Relaxed structures from a DFT study of one He atom in amorphous La2O3

They can include metastable forms, forms that only their symmetry keeps from distorting, and reference structures, such as a clean host or a free molecule. Many lattices were held, and may come from another functional. Learned potentials proposed many of the starting structures, and made any amorphous part.

A cell of the film with one added He (1 He, 42 La and 63 O atoms), relaxed in r2SCAN+rVV10:
106
Lattice="12.0258 0.2305 0.2286 0.2256 12.416 -0.3189 0.2432 -0.3298 12.134" pbc="T T T"
O 0.159 3.025 0.104
O 5.525 1.621 0.211
O 4.468 8.764 0.375
La 6.439 10.203 0.362
O 9.937 1.161 0.531
O 1.68 6.534 0.508
La 2.132 8.893 0.514
O 9.573 5.416 0.728
O 6.654 5.936 0.731
O 7.79 3.267 0.751
La 10.473 9.979 0.777
La 3.699 0.408 1.139
La 0.107 0.635 1.086
O 8.37 9.158 1.33
La 7.649 1.144 1.417
La 11.429 6.472 1.623
La 2.092 3.745 1.663
La 5.016 7.002 1.935
O 2.366 11.27 1.958
O 5.629 11.715 2.071
O 11.242 11.611 2.303
La 8.063 4.826 2.606
O 11.694 8.657 2.555
O 3.513 5.353 2.783
O 2.782 8.458 2.81
O 3.372 2.088 2.913
O 0.689 4.961 3.009
O 0.189 1.83 3.117
O 6.001 8.733 3.206
O 8.225 12.443 3.34
La 0.745 10.21 3.404
La 4.228 10.181 3.52
La 8.04 9.973 3.642
O 9.923 6.093 3.675
O 6.239 5.923 3.819
O 6.452 2.9 3.863
O 9.261 3.048 3.931
La 1.857 6.719 3.962
La 10.214 0.733 4.248
La 5.658 0.738 4.328
La 4.672 4.264 4.516
La 11.162 4.19 4.677
La 1.896 1.319 4.762
O 0.437 12.028 4.934
O 3.847 12.144 4.888
O 10.062 10.491 5.04
O 6.441 10.927 5.062
La 10.452 7.838 5.298
O 0.817 8.757 5.375
La 6.067 7.583 5.546
O 8.185 8.383 5.512
O 4.121 9.057 5.649
O 3.15 6.083 5.795
La 7.888 3.051 5.902
O 3.37 2.898 5.961
O 11.94 6.017 6.024
O 0.428 2.727 6.134
O 9.4 1.208 6.412
La 8.207 11.824 6.512
O 6.358 1.204 6.604
O 6.06 4.394 6.729
La 11.647 10.813 6.852
La 4.812 11.11 6.887
O 9.663 4.145 6.994
La 1.787 4.483 6.965
He 2.172 11.938 6.97
La 2.452 8.183 7.112
O 10.484 8.077 7.744
La 4.694 2.478 7.9
O 6.306 7.58 7.944
La 10.901 2.052 8.064
O 9.75 11.136 8.103
O 6.826 10.909 8.227
La 10.752 5.69 8.279
O 0.985 9.725 8.254
O 3.729 9.733 8.359
O 1.167 6.305 8.56
La 6.69 5.414 8.736
La 8.448 8.935 8.677
O 3.995 0.425 8.909
O 2.836 3.674 8.855
O 0.31 0.33 9.278
O 11.639 3.74 9.542
O 8.831 6.206 9.537
O 6.187 3.106 9.656
La 2.307 11.113 9.721
O 9.44 1.605 9.858
La 4.963 8.422 9.928
La 12.022 8.438 9.937
O 4.928 5.992 10.148
La 6.067 0.091 10.283
La 1.631 2.225 10.288
La 10.256 11.921 10.275
O 2.571 8.086 10.388
La 2.687 5.598 10.478
O 9.955 9.494 10.462
O 7.185 8.467 10.691
O 4.95 10.985 11.067
O 0.58 10.226 11.328
O 8.023 11.666 11.464
La 10.15 3.072 11.614
O 2.191 0.422 11.741
O 3.397 3.554 11.755
La 5.823 3.58 11.821
La 8.681 6.907 11.779
O 11.127 7.527 11.95

A cell of the film with one added He (1 He, 42 La and 63 O atoms), relaxed in r2SCAN+rVV10:
106
Lattice="12.0258 0.2305 0.2286 0.2256 12.416 -0.3189 0.2432 -0.3298 12.134" pbc="T T T"
O 0.161 3.008 0.101
O 5.526 1.611 0.196
O 4.459 8.764 0.369
La 6.433 10.189 0.359
O 9.933 1.149 0.529
O 1.688 6.517 0.528
La 2.124 8.888 0.523
O 9.57 5.41 0.75
O 6.654 5.932 0.75
O 7.786 3.258 0.774
La 10.492 9.971 0.77
La 3.694 0.402 1.117
La 0.107 0.633 1.083
O 8.382 9.17 1.321
La 7.642 1.128 1.407
La 11.427 6.473 1.633
La 2.1 3.748 1.67
La 5.015 7.013 1.942
O 2.365 11.251 1.938
O 5.646 11.741 2.052
O 11.239 11.614 2.301
O 11.744 8.668 2.519
La 8.059 4.832 2.625
O 3.524 5.355 2.802
O 2.805 8.453 2.809
O 3.368 2.06 2.887
O 0.689 4.962 3.016
O 0.177 1.831 3.119
O 6.016 8.775 3.158
La 0.738 10.221 3.416
O 8.22 12.467 3.355
La 4.228 10.204 3.5
La 8.053 10.021 3.609
O 9.917 6.13 3.698
O 6.445 2.926 3.903
O 6.253 5.981 3.86
O 9.255 3.064 3.966
La 1.859 6.725 3.951
La 10.224 0.739 4.252
La 5.635 0.762 4.324
La 4.696 4.32 4.571
La 11.158 4.208 4.692
La 1.896 1.344 4.766
O 0.472 12.059 4.95
O 3.824 12.157 4.893
O 10.14 10.521 4.996
O 6.399 10.928 5.024
La 10.464 7.882 5.334
O 0.801 8.763 5.374
La 6.09 7.694 5.538
O 8.192 8.555 5.55
O 4.105 9.073 5.624
O 3.138 6.091 5.802
La 7.893 3.001 5.937
O 3.379 2.915 5.96
O 11.923 6.025 6.043
O 0.433 2.746 6.131
He 8.197 5.995 6.083
O 9.405 1.15 6.424
La 8.199 11.762 6.486
O 6.349 1.16 6.615
O 6.055 4.327 6.769
La 11.673 10.885 6.864
La 4.783 11.132 6.874
O 9.694 4.068 7.03
La 1.784 4.49 6.972
La 2.445 8.184 7.095
O 10.452 8.03 7.758
La 4.687 2.469 7.901
O 6.308 7.571 7.927
La 10.912 2.041 8.056
O 9.742 11.107 8.099
O 0.983 9.711 8.231
O 6.809 10.895 8.212
La 10.747 5.659 8.299
O 3.726 9.722 8.342
O 1.15 6.295 8.573
La 6.666 5.407 8.749
La 8.436 8.927 8.679
O 3.953 0.41 8.9
O 2.84 3.676 8.859
O 0.341 0.285 9.191
O 11.659 3.717 9.556
O 8.815 6.157 9.554
O 6.175 3.091 9.671
La 2.298 11.115 9.691
O 9.469 1.594 9.87
La 4.947 8.425 9.926
La 12.014 8.434 9.923
O 4.911 5.995 10.15
La 6.063 0.082 10.266
La 1.638 2.218 10.279
La 10.243 11.899 10.277
O 2.555 8.085 10.394
La 2.674 5.595 10.487
O 9.938 9.469 10.465
O 7.171 8.444 10.693
O 4.959 10.975 11.052
O 0.548 10.245 11.302
O 8.018 11.66 11.441
La 10.151 3.065 11.623
O 2.179 0.409 11.723
O 3.394 3.54 11.758
La 5.821 3.57 11.834
La 8.684 6.898 11.78
O 11.138 7.51 11.94

A cell of the film with one added He (1 He, 42 La and 63 O atoms), relaxed in r2SCAN+rVV10:
106
Lattice="12.0258 0.2305 0.2286 0.2256 12.416 -0.3189 0.2432 -0.3298 12.134" pbc="T T T"
O 0.161 3.009 0.038
O 5.564 1.589 0.192
O 11.56 8.478 0.231
O 4.425 8.713 0.356
O 9.944 1.17 0.526
O 1.74 6.433 0.548
La 2.031 8.855 0.528
La 6.357 10.152 0.464
La 10.217 10.264 0.596
O 7.831 3.307 0.709
O 9.597 5.559 0.654
O 6.576 5.919 0.719
La 0.128 0.593 1.044
La 3.683 0.439 1.139
O 8.386 9.043 1.332
La 7.679 1.161 1.401
La 2.045 3.81 1.619
La 11.38 6.615 1.712
La 4.905 6.979 1.942
O 2.329 11.245 1.912
O 5.553 11.716 2.083
O 11.251 11.521 2.283
La 8.029 4.829 2.613
O 3.449 5.335 2.837
O 2.743 8.442 2.813
O 3.333 2.108 2.878
O 0.6 4.99 2.953
O 0.148 1.804 3.116
O 5.961 8.765 3.111
O 8.242 12.382 3.231
O 11.74 8.295 3.285
La 0.71 10.152 3.427
La 4.18 10.174 3.524
La 8.046 9.922 3.644
O 9.819 6.012 3.68
O 6.445 2.887 3.836
O 6.197 5.922 3.792
O 9.242 3 3.895
La 1.788 6.713 4.008
La 10.219 0.695 4.215
La 5.682 0.708 4.318
La 4.651 4.24 4.514
La 11.14 4.167 4.64
La 1.893 1.317 4.739
O 0.474 12.005 4.906
O 3.859 12.147 4.897
O 6.471 10.93 5.046
O 10.05 10.536 5.077
La 10.453 7.817 5.299
La 6.044 7.56 5.546
O 8.153 8.376 5.469
O 0.903 8.858 5.512
O 4.159 9.049 5.646
O 3.156 6.076 5.845
La 7.894 3.034 5.878
O 3.373 2.881 5.969
O 11.967 6.007 6.003
O 0.443 2.738 6.086
O 9.415 1.188 6.382
La 8.244 11.789 6.513
O 6.387 1.185 6.587
O 6.071 4.383 6.699
La 11.706 10.858 6.878
La 4.827 11.1 6.875
O 9.668 4.144 6.955
La 1.796 4.477 6.981
La 2.461 8.175 7.129
O 10.469 8.028 7.772
La 4.719 2.447 7.885
O 6.319 7.576 7.936
La 10.945 2.079 7.992
O 9.758 11.088 8.14
O 6.836 10.878 8.224
La 10.751 5.694 8.252
O 0.973 9.71 8.303
O 3.727 9.748 8.358
O 1.169 6.309 8.589
La 6.685 5.402 8.704
La 8.448 8.9 8.684
O 4.029 0.402 8.913
O 2.891 3.685 8.857
O 0.357 0.318 9.073
O 11.717 3.737 9.465
O 6.212 3.121 9.622
O 8.826 6.165 9.572
La 2.289 11.165 9.674
O 9.533 1.645 9.86
La 4.941 8.444 9.938
La 12.056 8.454 9.969
O 4.941 6.007 10.137
La 1.658 2.236 10.243
La 10.348 11.985 10.214
La 6.095 -0.007 10.307
O 2.523 8.143 10.422
La 2.725 5.593 10.487
O 9.944 9.283 10.496
O 7.139 8.498 10.709
He 11.872 5.758 11.108
O 4.985 10.95 11.098
O 12.379 10.898 11.387
La 10.174 3.116 11.609
O 8.106 11.558 11.55
O 2.216 0.446 11.702
O 3.414 3.539 11.728
La 5.83 3.547 11.789
La 8.489 6.879 11.796

A cell of the film with one added He (1 He, 42 La and 63 O atoms), relaxed in r2SCAN+rVV10:
106
Lattice="12.0258 0.2305 0.2286 0.2256 12.416 -0.3189 0.2432 -0.3298 12.134" pbc="T T T"
O 0.163 3.137 -0.02
O 1.626 6.432 0.336
O 4.54 8.516 0.275
O 9.959 1.188 0.369
O 5.442 1.71 0.369
O 7.838 3.255 0.485
La 2.127 8.776 0.457
La 6.374 10.12 0.53
O 9.583 5.387 0.716
O 6.622 5.839 0.745
La 10.37 10.044 0.729
La 0.046 0.74 1.15
La 7.678 1.154 1.341
La 3.623 0.48 1.391
O 8.354 9.096 1.397
La 2.109 3.912 1.51
La 11.393 6.538 1.52
La 5.027 6.972 1.991
O 11.99 8.803 2.041
O 5.494 11.632 2.163
O 11.155 11.695 2.324
La 8.04 4.762 2.46
O 2.265 11.671 2.506
O 3.46 5.408 2.778
O 2.787 8.501 2.76
O 3.219 2.288 2.947
O 0.654 5.047 2.898
O 8.265 12.374 3.216
O 5.932 8.697 3.254
O 12.066 2.051 3.392
La 0.575 10.155 3.405
O 9.876 6.025 3.553
O 6.446 2.853 3.725
La 4.174 10.197 3.704
O 9.257 3.006 3.765
O 6.256 5.78 3.833
La 8.045 9.919 3.808
La 1.831 6.774 4.01
La 10.083 0.786 4.348
La 5.868 0.631 4.419
La 4.56 4.113 4.381
La 11.224 4.124 4.462
La 1.909 1.189 4.7
O 10.371 9.753 4.736
O 6.396 10.923 5.035
O 3.936 12.223 5.1
O 1.082 8.698 5.388
O 12.159 12.278 5.448
La 10.064 7.398 5.451
O 7.998 8.326 5.541
La 5.962 7.424 5.556
La 7.825 3.423 5.677
O 3.115 6.112 5.796
O 4.213 9.033 5.766
He 8.735 11.664 5.786
O 3.283 2.873 5.916
O 0.422 2.701 5.962
O 11.888 5.846 6.027
O 6.451 1.502 6.542
O 9.406 1.798 6.518
O 5.91 4.433 6.706
O 8.952 5.249 6.791
La 11.481 10.404 6.776
La 1.727 4.458 6.933
La 5.012 11.082 6.947
La 2.537 8.198 7.203
La 11.393 1.702 7.84
La 4.641 2.461 7.81
O 10.387 8.08 7.944
O 6.428 7.642 7.984
O 9.839 11.444 8.059
La 8.003 0.828 8.202
La 10.699 5.575 8.325
O 0.981 9.73 8.253
O 6.925 11.249 8.402
La 6.941 5.492 8.5
O 3.896 9.728 8.456
O 1.103 6.263 8.568
La 8.43 9.366 8.726
O 2.874 3.661 8.808
O 3.853 0.419 8.992
O 11.836 3.616 9.147
O 0.509 0.292 9.408
O 9.665 1.616 9.619
O 6.357 2.352 9.551
La 2.448 11.039 9.817
O 8.933 5.327 9.905
La 12.048 8.397 9.946
O 5.141 5.779 10.026
La 5.056 8.27 9.964
La 10.729 11.963 10.217
La 1.764 2.174 10.293
O 2.627 7.997 10.291
La 2.794 5.545 10.354
O 10.071 9.756 10.403
La 5.689 0.012 10.56
O 7.302 8.511 10.656
O 4.619 10.842 11.297
La 10.135 3.191 11.389
O 0.665 10.175 11.362
La 5.961 3.555 11.589
O 7.779 11.584 11.616
O 3.528 3.592 11.659
La 8.598 6.795 11.755
O 10.899 7.505 11.804
O 2.22 0.47 11.894

A cell of the film with one added He (1 He, 42 La and 63 O atoms), relaxed in r2SCAN+rVV10:
106
Lattice="12.0258 0.2305 0.2286 0.2256 12.416 -0.3189 0.2432 -0.3298 12.134" pbc="T T T"
O 0.174 3.005 0.093
O 5.542 1.621 0.224
He 4.088 6.005 0.167
La 6.454 10.219 0.348
O 4.507 8.744 0.379
O 9.948 1.171 0.519
O 1.638 6.515 0.469
La 2.159 8.867 0.528
O 9.585 5.415 0.746
O 7.798 3.271 0.752
O 6.659 5.943 0.756
La 10.494 9.997 0.767
La 3.702 0.41 1.136
La 0.115 0.657 1.084
O 8.382 9.191 1.347
La 7.67 1.146 1.415
La 2.107 3.766 1.645
La 11.437 6.497 1.62
La 5.117 7.073 2.045
O 2.388 11.276 1.976
O 5.65 11.736 2.075
O 11.245 11.636 2.303
O 11.795 8.7 2.476
La 8.091 4.832 2.615
O 3.563 5.384 2.768
O 2.855 8.46 2.812
O 3.379 2.098 2.885
O 0.713 4.982 3.002
O 0.198 1.851 3.115
O 6.066 8.799 3.28
La 0.751 10.241 3.41
La 4.248 10.223 3.54
La 8.089 10.036 3.65
O 8.019 0.069 3.678
O 9.941 6.147 3.695
O 6.469 2.931 3.866
O 9.283 3.076 3.933
O 6.309 5.965 3.882
La 1.883 6.74 3.946
La 5.669 0.772 4.333
La 10.245 0.767 4.254
La 4.704 4.312 4.531
La 11.177 4.234 4.678
La 1.917 1.355 4.759
O 3.849 12.172 4.911
O 10.154 10.524 5.01
O 0.483 12.079 4.952
O 6.452 10.982 5.068
La 10.486 7.883 5.354
O 0.84 8.781 5.369
La 6.131 7.66 5.584
O 8.231 8.509 5.596
O 4.149 9.086 5.656
O 3.173 6.102 5.777
O 3.402 2.928 5.946
La 7.91 3.063 5.907
O 11.971 6.047 6.028
O 0.445 2.763 6.119
O 9.426 1.22 6.418
La 8.225 11.838 6.514
O 6.375 1.226 6.615
O 6.079 4.384 6.745
La 1.804 4.505 6.941
La 11.706 10.893 6.87
La 4.813 11.149 6.895
O 9.683 4.164 6.983
La 2.474 8.195 7.098
O 10.495 8.054 7.778
La 4.704 2.501 7.899
O 6.384 7.606 7.951
La 10.942 2.06 8.053
O 9.775 11.137 8.09
O 1.012 9.712 8.236
O 6.839 10.944 8.229
La 10.765 5.681 8.301
O 3.754 9.735 8.356
O 1.173 6.307 8.562
La 6.707 5.416 8.735
La 8.46 8.955 8.67
O 2.828 3.674 8.829
O 3.975 0.445 8.906
O 0.331 0.275 9.181
O 11.667 3.738 9.55
O 8.849 6.157 9.575
O 6.189 3.101 9.687
La 2.317 11.102 9.712
O 9.479 1.62 9.846
La 4.975 8.421 9.919
La 12.024 8.452 9.934
O 4.865 6.027 9.969
La 6.071 0.111 10.281
La 1.675 2.209 10.278
La 10.268 11.929 10.265
La 2.648 5.601 10.419
O 2.575 8.095 10.393
O 9.963 9.517 10.46
O 7.2 8.467 10.692
O 4.966 10.998 11.068
O 0.575 10.236 11.308
O 8.032 11.685 11.447
La 10.17 3.086 11.605
O 2.189 0.397 11.731
O 3.372 3.481 11.71
La 8.689 6.91 11.787
La 5.837 3.557 11.853
O 11.105 7.53 11.935

A cell of the film with one added He (1 He, 42 La and 63 O atoms), relaxed in r2SCAN+rVV10:
106
Lattice="12.0258 0.2305 0.2286 0.2256 12.416 -0.3189 0.2432 -0.3298 12.134" pbc="T T T"
O 0.137 3.011 0.084
O 5.518 1.6 0.218
La 6.458 10.276 0.277
O 4.468 8.769 0.382
O 9.928 1.13 0.518
O 1.688 6.523 0.522
La 2.143 8.893 0.523
O 9.548 5.422 0.714
O 6.585 5.825 0.746
O 7.803 3.228 0.75
La 10.545 9.984 0.774
La 3.689 0.388 1.125
La 0.099 0.635 1.064
He 6.8 8.061 1.112
La 7.65 1.124 1.411
O 8.439 9.455 1.376
La 11.424 6.464 1.613
La 2.066 3.712 1.669
La 4.936 6.955 1.948
O 2.379 11.214 1.924
O 5.654 11.708 2.055
O 11.269 11.62 2.314
O 11.773 8.658 2.513
La 8.03 4.815 2.585
O 3.471 5.316 2.801
O 2.818 8.415 2.815
O 3.372 2.052 2.907
O 0.659 4.95 2.992
O 0.195 1.834 3.098
O 6.018 8.695 3.249
La 0.766 10.219 3.418
La 4.258 10.157 3.503
La 8.039 10.026 3.644
O 7.988 0.072 3.711
O 9.9 6.137 3.665
O 6.216 5.915 3.816
O 6.436 2.904 3.857
O 9.252 3.053 3.917
La 1.816 6.712 3.96
La 10.221 0.745 4.242
La 5.622 0.747 4.317
La 4.662 4.269 4.53
La 11.134 4.212 4.673
La 1.887 1.328 4.77
O 0.447 12.054 4.949
O 3.801 12.12 4.883
O 10.104 10.494 5.016
O 6.399 10.953 5.046
La 10.435 7.867 5.318
O 0.813 8.76 5.368
La 6.084 7.593 5.536
O 8.185 8.449 5.602
O 4.13 9.047 5.642
O 3.129 6.076 5.784
La 7.877 3.036 5.887
O 3.354 2.898 5.957
O 11.934 6.032 6.012
O 0.411 2.753 6.114
O 9.399 1.202 6.408
La 8.196 11.822 6.488
O 6.339 1.201 6.597
O 6.046 4.375 6.731
La 11.667 10.856 6.854
La 4.784 11.11 6.871
O 9.65 4.151 6.963
La 1.774 4.489 6.963
La 2.46 8.176 7.094
O 10.46 8.041 7.766
La 4.669 2.469 7.882
La 10.917 2.039 8.043
O 6.313 7.555 7.957
O 9.742 11.12 8.081
O 1 9.717 8.222
O 6.815 10.935 8.207
La 10.748 5.666 8.27
O 3.741 9.705 8.356
O 1.147 6.3 8.558
La 8.424 8.946 8.636
La 6.664 5.386 8.737
O 2.831 3.678 8.85
O 3.926 0.418 8.879
O 0.343 0.309 9.179
O 11.652 3.726 9.523
O 8.824 6.096 9.576
O 6.162 3.044 9.653
La 2.317 11.125 9.682
O 9.469 1.598 9.845
La 4.951 8.395 9.932
La 12.016 8.446 9.905
O 4.904 5.974 10.142
La 6.052 0.146 10.24
La 1.633 2.219 10.267
La 10.235 11.896 10.261
O 2.559 8.072 10.396
O 9.929 9.461 10.443
La 2.659 5.592 10.485
O 7.194 8.433 10.685
O 4.95 11.007 11.036
O 0.559 10.277 11.268
O 8.005 11.713 11.366
La 10.137 3.061 11.598
O 2.185 0.425 11.727
La 8.729 6.895 11.713
O 3.369 3.54 11.76
La 5.799 3.558 11.828
O 11.117 7.492 11.916

A cell of the film with one added He (1 He, 42 La and 63 O atoms), relaxed in r2SCAN+rVV10:
106
Lattice="12.3345 0.0095 0.8775 -0.0024 11.913 -0.1963 0.8781 -0.1907 12.3965" pbc="T T T"
La 4.82 8.043 0.405
O 5.226 3.702 0.485
O 8.117 3.629 0.613
O 11.056 3.072 0.916
La 11.406 10.22 0.877
O 1.198 6.571 0.965
He 11.239 7.593 1.006
La 0.939 1.682 1.111
La 3.196 4.822 1.186
O 5.765 0.483 1.491
O 9.137 6.169 1.625
O 3.546 9.623 1.622
La 6.777 5.005 1.905
O 2.879 0.785 2.046
O 0.32 9.885 1.971
La 9.289 2.285 2.231
O 9.512 9.441 2.177
La 7.36 10.855 2.184
O 3.976 6.806 2.377
La 11.787 5.039 2.494
La 1.856 8.206 2.509
O 6.788 8.509 2.625
O 1.099 3.852 2.892
La 4.796 1.651 3.225
O 4.487 4.066 3.368
O 9.058 0.292 3.471
O 7.192 2.923 3.615
La 8.866 7.606 3.603
La 1.897 11.356 3.788
O 12.316 0.794 3.856
O 10.429 3.472 3.93
O 7.085 6.031 4.231
O 10.862 6.377 4.234
La 10.793 10.856 4.15
O 6.307 -0.021 4.306
La 5.253 7.829 4.281
La 2.592 4.979 4.58
O 1.473 7.073 4.57
O 3.415 9.49 4.834
O 3.565 0.737 5.074
O 9.595 9.149 5.171
La 6.013 4.243 5.267
La 8.017 1.189 5.438
La 12.08 2.554 5.427
La 9.359 4.798 5.543
O 0.85 0.8 5.752
O 4.159 6.349 5.837
O 12.527 9.941 5.828
La 5.01 11.002 5.894
O 1.259 3.683 5.956
La 11.431 7.789 6.154
O 6.262 9.047 6.196
O 4.117 3.537 6.283
O 9.943 0.068 6.359
La 2.262 8.264 6.534
O 7.813 3.284 6.612
O 9.358 6.72 6.753
La 2.49 1.952 6.896
La 8.394 9.958 6.968
O 10.731 3.747 7.096
O 6.949 0.085 7.286
La 11.804 11.29 7.767
O 1.072 9.84 7.949
La 4.179 5.232 8.036
O 12.573 6.964 8.065
O 10.415 9.338 8.235
O 4.24 10.819 8.16
O 2.211 4.105 8.59
O 3.247 7.374 8.616
La 9.253 2.663 8.703
La 12.459 4.728 8.736
O 6.182 6.305 8.934
La 8.541 6.834 8.861
La 5.315 8.682 8.931
O 1.374 0.993 8.964
O 7.617 9.08 9.077
La 5.705 0.945 9.253
O 4.732 3.254 9.471
O 10.159 0.444 9.629
La 2.365 10.856 9.669
O 8.78 4.697 9.807
La 11.907 8.241 10.007
O 7.367 2.365 10.052
O 11.186 3.231 10.152
La 2.68 2.672 10.347
La 8.809 10.616 10.522
La 6.466 4.616 10.709
O 9.973 7.026 10.694
O 6.678 11.732 10.748
O 1.245 8.936 10.832
O 3.833 0.629 10.905
La 2.369 6.868 10.942
O 12.63 5.997 11.027
O 4.465 9.125 11.017
La 11.585 1.264 11.354
O 4.516 5.923 11.631
O 10.659 9.61 11.579
La 10.428 4.86 11.68
O 0.918 0.081 11.786
La 7.606 1.673 12.257
O 2.458 3.491 12.436
O 7.458 6.236 12.411
O 7.566 9.488 12.408
La 4.914 11.133 12.423
O 9.646 0.488 12.733
La 9.236 7.911 12.721

A cell of the film with one added He (1 He, 42 La and 63 O atoms), relaxed in r2SCAN+rVV10:
106
Lattice="12.3345 0.0095 0.8775 -0.0024 11.913 -0.1963 0.8781 -0.1907 12.3965" pbc="T T T"
La 4.849 8.029 0.396
O 5.192 3.678 0.505
O 8.099 3.64 0.65
O 11.052 3.018 0.906
O 1.135 6.621 0.943
La 11.463 10.15 0.888
La 0.901 1.698 1.093
La 3.151 4.812 1.192
O 5.75 0.469 1.485
O 9.429 6.208 1.583
O 3.594 9.61 1.62
La 6.695 4.956 1.922
O 2.85 0.788 2.034
O 0.367 9.92 2.002
La 9.282 2.279 2.24
O 9.546 9.454 2.181
La 7.36 10.856 2.173
O 3.982 6.792 2.366
La 11.716 5.105 2.464
La 1.885 8.213 2.504
O 6.814 8.506 2.611
O 1.111 3.877 2.874
La 4.779 1.64 3.216
O 4.492 4.07 3.359
O 9.038 0.29 3.48
O 7.153 2.892 3.607
La 8.901 7.593 3.56
O 12.276 0.815 3.838
La 1.868 11.368 3.781
O 10.404 3.495 3.925
La 10.777 10.856 4.15
O 7.116 6.003 4.171
O 6.291 -0.026 4.298
O 10.858 6.373 4.276
La 5.264 7.841 4.255
La 2.596 4.994 4.577
O 1.488 7.091 4.563
O 3.413 9.487 4.812
O 3.553 0.743 5.072
O 9.592 9.111 5.162
La 6.008 4.236 5.257
La 7.995 1.186 5.438
La 12.092 2.59 5.395
La 9.366 4.802 5.572
O 0.832 0.823 5.735
O 4.189 6.346 5.821
O 12.508 9.968 5.831
La 4.997 11 5.886
O 1.264 3.703 5.951
O 6.271 9.056 6.149
La 11.443 7.797 6.163
O 4.12 3.537 6.283
O 9.904 0.024 6.361
La 2.278 8.268 6.535
O 7.794 3.292 6.611
He 6.838 6.47 6.64
O 9.446 6.675 6.842
La 2.481 1.957 6.882
La 8.392 9.963 6.955
O 10.735 3.706 7.096
O 6.929 0.087 7.279
La 11.795 11.302 7.763
O 1.07 9.843 7.938
La 4.183 5.234 8.038
O 12.608 6.963 8.064
O 10.416 9.352 8.241
O 4.229 10.81 8.156
O 2.212 4.129 8.591
O 3.257 7.374 8.605
La 9.252 2.657 8.715
La 12.448 4.727 8.733
La 8.529 6.838 8.899
O 1.366 0.988 8.955
O 6.152 6.319 9.039
La 5.304 8.691 8.961
O 7.61 9.09 9.059
La 5.699 0.941 9.253
O 4.729 3.263 9.472
O 10.145 0.448 9.628
La 2.356 10.856 9.656
O 8.768 4.692 9.816
La 11.912 8.241 9.994
O 7.359 2.358 10.058
O 11.181 3.218 10.161
La 2.67 2.669 10.329
La 8.81 10.605 10.516
La 6.457 4.605 10.727
O 9.974 7.034 10.687
O 6.668 11.723 10.749
O 1.264 8.891 10.814
O 3.821 0.629 10.887
La 2.348 6.817 10.936
O 12.612 5.98 11.01
O 4.479 9.132 11.035
La 11.576 1.239 11.364
O 10.681 9.618 11.577
La 10.425 4.855 11.687
O 4.514 5.92 11.676
O 0.914 0.036 11.789
La 7.6 1.662 12.258
O 2.429 3.514 12.398
O 7.512 6.211 12.449
O 7.61 9.468 12.392
La 4.891 11.135 12.424
O 9.62 0.491 12.738
La 9.292 7.912 12.723

A cell of the film with one added He (1 He, 42 La and 63 O atoms), relaxed in r2SCAN+rVV10:
106
Lattice="12.3345 0.0095 0.8775 -0.0024 11.913 -0.1963 0.8781 -0.1907 12.3965" pbc="T T T"
La 4.22 11.209 0.147
O 1.53 3.49 0.187
O 5.175 3.533 0.429
La 4.243 7.885 0.351
O 8.07 3.626 0.644
La 10.991 10.264 0.687
O 10.956 3.346 0.836
O 1.205 6.503 0.811
O 5.969 9.422 0.817
La 1.198 1.373 1.07
La 3.216 4.696 1.191
O 8.72 6.433 1.339
O 5.95 0.552 1.588
O 2.952 9.593 1.613
La 6.701 5.023 1.845
O 8.998 9.356 1.787
O 3.113 0.697 2.107
La 9.323 2.337 2.26
O 3.824 6.782 2.387
La 1.408 8.142 2.445
La 12.01 4.811 2.455
La 7.332 10.886 2.5
O 12.031 9.63 2.669
O 0.278 0.728 3.018
O 1.34 3.856 2.956
He 4.794 10.614 2.982
La 4.901 1.76 3.288
O 4.647 4.142 3.348
La 8.934 7.666 3.401
O 9.138 0.316 3.559
O 7.515 3.209 3.738
La 2.145 11.267 3.806
O 10.662 3.403 3.934
O 7.004 6.243 3.964
O 10.888 6.39 4.066
O 6.988 9.282 4.221
La 10.962 11.009 4.218
La 5.131 7.829 4.286
O 6.409 0.366 4.498
La 2.664 4.942 4.621
O 1.474 7.028 4.612
O 3.476 9.538 4.91
O 3.711 0.669 5.04
O 9.797 9.212 5.022
La 6.147 4.411 5.3
La 9.47 4.791 5.382
La 8.213 1.252 5.614
La 12.212 2.466 5.568
O 12.649 9.855 5.738
O 1.09 0.718 5.806
O 4.296 6.264 5.8
La 5.181 10.998 5.896
O 1.445 3.631 6.146
La 11.424 7.776 6.066
O 4.314 3.441 6.223
O 10.47 0.777 6.274
O 9.086 6.901 6.477
La 2.247 8.308 6.541
La 8.115 9.312 6.6
O 7.949 3.4 6.681
O 5.737 8.848 6.748
La 2.77 1.73 6.964
O 10.824 4.048 7.065
O 7.293 11.662 7.192
La 11.908 11.337 7.708
O 4.052 11.609 7.888
La 4.199 5.14 8.02
O 12.46 7.028 8.045
O 1.11 9.879 7.961
O 10.313 9.532 8.068
O 3.235 7.34 8.544
La 9.392 2.713 8.67
La 8.534 6.547 8.739
La 12.571 4.771 8.764
O 6.18 6.128 8.904
La 5.356 8.426 8.987
O 1.48 1.146 9.094
O 2.282 4.5 9.06
O 7.674 8.758 9.062
La 5.775 0.806 9.324
O 4.794 3.058 9.335
O 10.408 0.563 9.514
La 8.91 10.707 9.798
La 2.386 10.847 9.792
O 8.713 4.593 9.914
La 11.762 8.279 9.942
O 7.526 2.161 10.018
O 11.226 3.35 10.092
La 2.817 2.692 10.413
O 9.839 6.987 10.581
La 6.422 4.449 10.724
La 2.18 6.717 10.758
O 0.985 8.931 10.769
O 6.834 11.489 10.8
O 4.277 9.251 10.928
O 12.442 6.075 10.959
O 3.887 0.55 11.142
La 11.719 1.418 11.342
O 10.306 9.671 11.281
O 4.307 5.611 11.424
La 10.411 4.921 11.732
O 0.91 -0.004 11.765
La 7.808 1.524 12.235
O 7.028 6.268 12.361
La 8.737 8.031 12.371
O 9.965 0.604 12.776
